Q: What does r2SCAN give for a (10-10) film of CrPdP (about 11 Å thick, with Mn for the outermost Cr)?
A: The work function Φ is 4.14 eV.

Q: What does HISS give for the (112̄0) facet of Co₃NiCu₂ (space group P6̄m2) (3.7 Å film) (remark: doubtful: the run may have ended in a false, metastable or unconverged electronic or spin state)?
A: The work function Φ is 4.08 eV.

Task: estimate the r2SCAN result for the (100) facet of MnCu₄S₅ (space group I4̄) (8.1 Å film).
Answer: work function Φ 5.95 eV

Task: estimate the r2SCAN result for the (100) facet of Ba₂SnBi₂ (space group P4/mbm) (21.0 Å film).
Answer: work function Φ 2.93 eV